{"compound": "amorphous InGaZnO4 (cooled at 270 K/ps)", "system": "metal atom (of those within 4 Å) whose 1s level changes most at interstitial H (charge +1)", "method": "HSE06 ΔSCF on r2SCAN geometries", "remark": "not checked against measurements; a learned potential made the glass; without the cell's charged background, about 0.2 eV higher per unit of positive charge; most sites include a lasting rearrangement of the glass", "average In 3d binding energy shift for 9 sites occupied by In, with respect to the In average in the defect-free film [eV]": 0.28, "In 3d BE shift vs. the defect-free film's In mean (lowest of 9 In sites) [eV]": -0.07, "Eb(In 3d, highest of 9 In sites) − Eb(In 3d, defect-free film mean) [eV]": 0.81, "In 3d ⟨ΔEb⟩ over the 4 sites with bonds to 5 O (zero at the mean In binding energy of the film without defects) [eV]": 0.42}
{"compound": "indium(III) phosphide", "system": "pair made of the indium vacancy and phosphorus on the indium site, charge -1, atom: In with 4 P at 2.52 to 2.60 Å, 4.0 Å from the defect", "method": "HSE06 ΔSCF on r2SCAN geometries", "remark": "such values missed their lab check, which had only other elements; one k-point can split like atoms by about 0.3 eV", "change in indium 3d binding energy from its perfect-crystal value [eV]": -0.56}